FeSbO2F2 in C2/c | r²SCAN+U | √⟨u_a²⟩ of O at 298 K: 0.073 angstrom | u_rms(O) along b at 298 K: 0.103 angstrom | u_rms,∥c(O, 298 K): 0.084 angstrom | √⟨u_a²⟩ of F at 298 K: 0.105 angstrom | u_rms(F) along b at 298 K: 0.104 angstrom | u_rms,∥c(F, 298 K): 0.100 angstrom
Li1 O8 U3 in Amm2 | r²SCAN+U | √⟨u_a²⟩ of O at 298 K: 0.103 angstrom | u_rms(O) along b at 298 K: 0.096 angstrom | u_rms,∥c(O, 298 K): 0.095 angstrom
Ag1 Au1 S4 in P2/c | r2SCAN | √⟨u_a²⟩ of Ag at 298 K: 0.144 angstrom | u_rms(Ag) along b at 298 K: 0.174 angstrom | u_rms,∥c(Ag, 298 K): 0.159 angstrom | √⟨u_a²⟩ of Au at 298 K: 0.092 angstrom | u_rms(Au) along b at 298 K: 0.114 angstrom | u_rms,∥c(Au, 298 K): 0.088 angstrom
S4 V2 Zn1 in Ima2 | r2SCAN | √⟨u_a²⟩ of S at 298 K: 0.079 angstrom | u_rms(S) along b at 298 K: 0.080 angstrom | u_rms,∥c(S, 298 K): 0.079 angstrom
Ba7Cl2F12 in P-6 | r2SCAN | u_rms,∥c(Ba, 298 K): 0.097 angstrom | square root of the mean-square displacement (MSD) of Ba along an axis normal to c at 298 K: 0.094 angstrom | u_rms,∥c(Cl, 298 K): 0.115 angstrom | square root of the mean-square displacement (MSD) of Cl along an axis normal to c at 298 K: 0.123 angstrom | u_rms,∥c(F, 298 K): 0.122 angstrom | square root of the mean-square displacement (MSD) of F along an axis normal to c at 298 K: 0.121 angstrom
Cr3 Cu2 Hf1 S8 in Pmna | r2SCAN | √⟨u_a²⟩ of Cu at 298 K: 0.094 angstrom | u_rms(Cu) along b at 298 K: 0.094 angstrom | u_rms,∥c(Cu, 298 K): 0.095 angstrom | √⟨u_a²⟩ of Cr at 298 K: 0.077 angstrom | u_rms(Cr) along b at 298 K: 0.079 angstrom | u_rms,∥c(Cr, 298 K): 0.078 angstrom
ordered CuIn0.5Ga0.5Se2 in I-4 | r2SCAN | u_rms,∥c(Cu, 298 K): 0.130 angstrom | square root of the mean-square displacement (MSD) of Cu along an axis normal to c at 298 K: 0.134 angstrom | u_rms,∥c(In, 298 K): 0.106 angstrom | square root of the mean-square displacement (MSD) of In along an axis normal to c at 298 K: 0.109 angstrom | u_rms,∥c(Ga, 298 K): 0.100 angstrom | square root of the mean-square displacement (MSD) of Ga along an axis normal to c at 298 K: 0.103 angstrom
Cu3TaSe2S2 in Cmm2 | r2SCAN | √⟨u_a²⟩ of Se at 298 K: 0.092 angstrom | u_rms(Se) along b at 298 K: 0.107 angstrom | u_rms,∥c(Se, 298 K): 0.101 angstrom | √⟨u_a²⟩ of S at 298 K: 0.104 angstrom | u_rms(S) along b at 298 K: 0.094 angstrom | u_rms,∥c(S, 298 K): 0.100 angstrom
double perovskite Sr2CoUO6 | r²SCAN+U | √⟨u_a²⟩ of U at 298 K: 0.060 angstrom | u_rms(U) along b at 298 K: 0.061 angstrom | u_rms,∥c(U, 298 K): 0.060 angstrom | √⟨u_a²⟩ of O at 298 K: 0.094 angstrom | u_rms(O) along b at 298 K: 0.097 angstrom | u_rms,∥c(O, 298 K): 0.095 angstrom
F4 In1 V1 in C2/c | r²SCAN+U | √⟨u_a²⟩ of In at 298 K: 0.160 angstrom | u_rms(In) along b at 298 K: 0.138 angstrom | u_rms,∥c(In, 298 K): 0.199 angstrom | √⟨u_a²⟩ of V at 298 K: 0.093 angstrom | u_rms(V) along b at 298 K: 0.080 angstrom | u_rms,∥c(V, 298 K): 0.080 angstrom
perovskite LaZrO2N | r2SCAN | √⟨u_a²⟩ of O at 298 K: 0.081 angstrom | u_rms(O) along b at 298 K: 0.101 angstrom | u_rms,∥c(O, 298 K): 0.083 angstrom | √⟨u_a²⟩ of N at 298 K: 0.106 angstrom | u_rms(N) along b at 298 K: 0.060 angstrom | u_rms,∥c(N, 298 K): 0.094 angstrom
H8 Mg2 Na2 Ru1 in Pbam | r2SCAN | √⟨u_a²⟩ of Ru at 298 K: 0.086 angstrom | u_rms(Ru) along b at 298 K: 0.082 angstrom | u_rms,∥c(Ru, 298 K): 0.067 angstrom | √⟨u_a²⟩ of H at 298 K: 0.176 angstrom | u_rms(H) along b at 298 K: 0.176 angstrom | u_rms,∥c(H, 298 K): 0.175 angstrom